DFT results

Cu2InAlSe4 (P-3m1), uniaxial strain ε = +1.5% along [11-20] by DFT (PBE) => effective mass of electrons 0.14 mₑ
ZrRuCo5Ge6 (Cmm2), biaxial ε_∥ = +1.5%, (010) plane by DFT (PBEsol) => d_max from Zr to its first coordination shell 3.232 angstrom, strain along the (010) plane normal -1.104 %
trigonal trimagnesium diarsenide by PW91 => theoretical band gap 0.84 eV; vs measured: Mg3As2 (cubic, Ia-3): band gap 2.6 eV
In3P2Sb (P3m1) by DFT (PBEsol) => bulk modulus K 56 GPa
ordered PbGe0.5Si2.5 (Cmm2), under uniaxial strain of +1.6% in the [001] direction, other dimensions fixed by PET-OMat-S (machine-learned potential) => strain energy 1.486 meV/atom, tension-positive uniaxial stress 1.215 GPa
K2AuCuO4 (Amm2) by DFT (PBEsol) => theoretical smallest direct gap 0.954 eV
Ru2RhPt (P3m1) by optB88-vdW => density of electronic states g(E) within roughly 0.2 eV on either side of the Fermi level 1.236 states/eV per atom
MgAgAs-type ScAuSn, uniaxial strain ε = -1.5% along [001] by DFT (r2SCAN) (remark: without LO-TO splitting) => highest optical phonon frequency at Γ 214 cm⁻¹
BePbSTe (R3m) by DFT (LDA) => mean Fermi velocity ⟨v_F⟩ 11.04 10⁵ m/s
Mg3NiRhO6 (R-3c) by PBE+U => cell length a 9.057 angstrom, unit cell dimension c 10.47 angstrom
BiSbSeTe2 (R3m) by PBE+D3(BJ) => volume per atom 30.7 Å^3/atom
PtSn3S5Se3 (Pm) by r²SCANh => theoretical smallest direct gap 1.428 eV